compound & symmetry & theory & remark & net moment [μB per atom] \\
\hline
FeIn$_{4}$Si$_{5}$ & No. 194 & r2SCAN & - & 0.00 \\
BiGa3O6 & Pbcm & r2SCAN+rVV10 & - & 0.00 \\
ScNbF$_{7}$ & No. 4 & HSE06+D3 & the magnetic order is undecided & 0.11 \\
NaMn(SO$_{4}$)$_{2}$ & No. 12 & r2SCAN+U & - & 0.00 \\
GeTeSe & P3m1 & r2SCAN+rVV10 & - & 0.00 \\
Mn$_{4}$Te$_{5}$ & No. 87 & r2SCAN & - & 2.00 \\
GeSb2Se6 & P1 & r2SCAN+rVV10 & - & 0.00 \\
Mg$_{6}$As & No. 12 & r2SCAN & - & 0.00 \\
RhNbO$_{4}$ & No. 4 & r2SCAN & - & 0.00 \\
V$_{3}$O$_{4}$ & No. 214 & r2SCAN & - & 0.00 \\
TiPt$_{2}$ & No. 11 & r2SCAN & - & 0.00 \\
Ag$_{2}$InSbO$_{6}$ & No. 66 & r2SCAN+rVV10 & the magnetic order is undecided & 0.00 \\
lanthanum monofluoride (LaF) & No. 164 & r2SCAN & - & 0.00 \\
(BF$_{3}$)(PF$_{3}$) & No. 4 & r2SCAN+rVV10 & - & 0.00 \\
Mn$_{2}$FeB$_{4}$ & No. 47 & r2SCAN & - & 0.95 \\
Hg$_{3}$Cd$_{4}$Te$_{6}$I$_{2}$ & No. 8 & r2SCAN & - & 0.00 \\
CuHgPCl & No. 12 & r2SCAN+rVV10 & - & 0.00 \\
Zn$_{3}$MoN$_{4}$ & No. 121 & r2SCAN & - & 0.00 \\
Mg$_{2}$ZnO$_{3}$ & No. 36 & r2SCAN & - & 0.00 \\
YIn$_{2}$N$_{3}$ & No. 164 & r2SCAN & - & 0.00 \\
MgCrC$_{2}$O$_{6}$ & No. 12 & HSE06+D3 & - & 0.00 \\
TlFeO4C & Pnma & HSE06 & - & 0.00 \\
NbV2C2 & R-3m & r2SCAN & - & 0.00 \\
MgBeMo$_{2}$N$_{4}$ & No. 156 & r2SCAN & - & 0.00 \\